At the LDA level, CCl₃F₃Si in C2/m shows a hole conductivity effective mass (directional harmonic mean) of 2.074 m₀.

According to r2SCAN, SrCaPb₄O₁₀ in P1 has a hole conductivity effective mass (directional harmonic mean) of 1.602 m₀.

At the TASK level, α-nitrogen (N) ([110] axis strained by -3.6%, remaining dimensions unchanged) (remark: doubtful) shows a hole conductivity effective mass (directional harmonic mean) of 8.232 m₀.

At the HSE06 level, CSe₂ in P4₂/mnm (remark: doubtful) shows a hole conductivity effective mass (directional harmonic mean) of 0.972 m₀.

At the revTPSS level, palmierite-type Ba₃Nb₂O₈ ((0001) in-plane biaxial strain of +0.5%) (remark: doubtful) shows a hole conductivity effective mass (directional harmonic mean) of 3.287 m₀.

At the r2SCAN level, K₂Ti₄O₉ in C2/m (+1.2% strain applied along the [010] axis) shows a hole conductivity effective mass (directional harmonic mean) of 4.790 m₀, a strain-induced change in total energy of 1.080 meV/atom and a uniaxial tensile stress (negative in compression) of 2.161 GPa.

According to PBEsol, YAu₃O₆ in C2/m has a hole conductivity effective mass (directional harmonic mean) of 1.293 m₀, a shear modulus (VRH average) of 31.48 GPa, an isotropic Young's modulus in the Voigt–Reuss–Hill (VRH) scheme of 85.92 GPa, a Hill-averaged Poisson ratio of 0.365 and a polycrystalline longitudinal sound velocity of 3.997 km s⁻¹.

At the PBEsol level, NaYIn₂I₆ in R3 shows a hole conductivity effective mass (directional harmonic mean) of 1.382 m₀.